Crystal	Case	Method	Remark	Energy of a shear domain wall (Frenkel-Kontorova model) [eV/nm]	Energy of a tensile domain wall (Frenkel-Kontorova model) [eV/nm]	Width of a tensile domain wall (Frenkel-Kontorova model) [nm]
a bilayer of WSSe (Se-W-S from the bottom) on WSSe (S-W-Se from the bottom) sliding from AbA BcB to AbA CaC stacking	under a vertical pressure of 8 GPa, sites lettered from the bottom, anions in capitals	optB86b-vdW	not checked against measurements; sensitive to the choice of valence shells	1.876	2.953	3.37